Calculated properties

amorphous Al$_{2}$O$_{3}$ film surface with an areal OH density of 7.2/nm², reaction C3H9OSi* + H* → C3H10OSi at a full inhibitor layer of chlorotrimethylsilane (bound by SiMe3Cl + H* → SiC3H9* + HCl; 2.7 per nm²), 1.11 nm² periodic slab model by r2SCAN+rVV10 (remark: one patch of a glass that a learned potential made; the slab has a lower form) → d$_{TS}$(H–O) of the bond formed in the reaction 1.16 Å, O–H separation at the saddle point for the bond that breaks 1.27 Å, O–Al separation at the saddle point for the bond that breaks 1.94 Å, TS imaginary frequency (lower bound) 823 cm⁻¹, zero-point energy correction to the activation energy -0.11 eV
α-cristobalite SiO2(101) with 4.9 single silanols per nm², reaction BuSH → SBu* + H* (by S-H scission, opening one of the surface's Si-O bonds; BuSH = butanethiol), 1.63 nm² cell by r2SCAN+rVV10 → d$_{TS}$(H–O) of the bond formed in the reaction 1.11 Å, d$_{TS}$(S–Si) of the bond formed in the reaction 2.39 Å, S–H separation at the saddle point for the bond that breaks 1.74 Å, O–Si separation at the saddle point for the bond that breaks 1.86 Å, TS imaginary frequency (lower bound) 287 cm⁻¹